Simulation summary

With r²SCAN ΔSCF, we obtain for an Al atom (bonded to 6 O at 1.87 to 2.19 Å; 3.9 Å into the amorphous Al2O3 from the electrode's outer plane) in a stack of TiN(001)/a-Al$_{2}$O$_{3}$/TiN(001) stack (remark: atoms' shifts narrowly missed their lab check; one small model of the interface; the stack has a lower, rebuilt form; the oxide's binding energies are probably too high) an Al 2p XPS peak position in binding energy (E$_{F}$ = 0, calibrated to one measured peak) of 76.19 eV. With r²SCAN ΔSCF on HSE06+D3(BJ) geometries, we obtain for the mean line of the regular Al atoms inside the amorphous Al2O3 in a stack of amorphous Al$_{2}$O$_{3}$ on single-layer WSe$_{2}$ (remark: one small model of the interface) a core-level Al 2p binding energy (from the valence band maximum of monolayer WSe2, calibrated to one measured line) of 74.41 eV. Calculations on an added Al atom (bonded to 1 O at 1.76 Å and 3 N at 1.83 to 2.00 Å; 0.3 Å outside the electrode's outer plane) at Al on Ta's site (0.3 Å outside the electrode's outer plane) in a stack of amorphous Al2O3 between TaN(001) electrodes with 4.8 more O per nm² with PBEsol ΔSCF on r²SCAN geometries (remark: atoms' shifts narrowly missed their lab check; one small model of the interface; the stack has a lower, rebuilt form; the oxide's binding energies are probably too high) yield an Al 2p XPS peak position in binding energy (E$_{F}$ = 0, calibrated to one measured peak) of 74.34 eV. Calculations on an added Al atom (bonded to 1 O at 1.95 Å and 8 W at 2.65 to 3.18 Å; in the electrode's outer plane) at Al on W's site (in the electrode's outer plane) in a stack of amorphous Al2O3 between W(110) electrodes with 6.2 more O per nm² with LAK ΔSCF on r²SCAN geometries (remark: atoms' shifts narrowly missed their lab check; one small model of the interface; the stack has a lower, rebuilt form; includes a wider rearrangement of the stack; the oxide's binding energies are probably too high) yield an Al 2p XPS peak position in binding energy (E$_{F}$ = 0, calibrated to one measured peak) of 72.79 eV. Calculations on an Al atom (bonded to 8 Ti at 2.69 to 2.86 Å and 1 Hf at 3.00 Å; in the electrode's outer plane) in a stack of m-HfO$_{2}$(001) between two Ti$_{3}$AlC(001) contacts with LAK ΔSCF on r²SCAN geometries (remark: atoms' shifts narrowly missed their lab check; one small model of the interface; the stack's own moments are left out) yield an Al 2p XPS peak position in binding energy (E$_{F}$ = 0, calibrated to one measured peak) of 71.55 eV. Calculations on an added Al atom (bonded to 1 O at 1.87 Å and 10 W at 2.69 to 3.19 Å; in the electrode's outer plane) at Al on W's site (in the electrode's outer plane) in a stack of monoclinic HfO2(010) between W(110) electrodes with 5.6 more O per nm² with r²SCAN ΔSCF (remark: atoms' shifts narrowly missed their lab check; one small model of the interface; the oxide's binding energies are probably too high) yield an Al 2p XPS peak position in binding energy (E$_{F}$ = 0, calibrated to one measured peak) of 72.74 eV. With PBEsol ΔSCF on r²SCAN geometries, we obtain for an added Al atom (bonded to 2 O at 1.85 to 2.11 Å, 2 N at 1.95 to 2.04 Å and 1 Ti at 2.96 Å; in the electrode's outer plane that the polarization points towards) at Al on N's site (in the electrode's outer plane that the polarization points towards) in a stack of TiN(111)/o-Hf$_{0.5}$Zr$_{0.5}$O$_{2}$/TiN(111) heterostructure with extra O at an areal density of 5.6 nm⁻² (remark: atoms' shifts narrowly missed their lab check; one small model of the interface; the oxide has a head-to-head domain wall; includes a wider rearrangement of the stack; atoms move off their sites; the oxide's binding energies are probably too high) an Al 2p XPS peak position in binding energy (E$_{F}$ = 0, calibrated to one measured peak) of 74.34 eV. With LAK ΔSCF on r²SCAN geometries, we obtain for an Al atom (bonded to 4 O at 1.75 to 1.81 Å; 5.4 Å into the amorphous Al2O3 from the electrode's outer plane) in a stack of amorphous Al$_{2}$O$_{3}$ layer contacted on both sides by Pt(111) (remark: atoms' shifts narrowly missed their lab check; one small model of the interface; the oxide's binding energies are probably too high) an Al 2p XPS peak position in binding energy (E$_{F}$ = 0, calibrated to one measured peak) of 74.48 eV.